Computed values

| Compound | Space group | Case | Method | Calculated band gap [eV] |
|---|---|---|---|---|
| aluminum antimonate | P63mc | - | HSE06 | 4.38 |
| sodium copper indium iodide NaCuIn2I8 | P3m1 | superlattice period 1 + 1 | HSEsol | 0.00 |
| CuI | - | sheet, two layers, turned 180°, I over I | r2SCAN+D3(BJ) | 2.32 |
| Fe2CuPtNi4 intermetallic | P2/m | superlattice period 1 + 1 | RPBE | 0.00 |
| silver lithium antimonide AgLi2Sb | Fm-3m | - | LDA | 0.00 |
| PbSnSeS | P4/mmm | - | PBEsol | 0.00 |
| ordered MgSe0.5S0.5 | P4/mmm | superlattice period 1 + 1 | r2SCAN | 2.82 |
| Al2AsP | P3m1 | 3 + 3 superlattice | GW (G₀W₀@PBEsol) | 1.87 |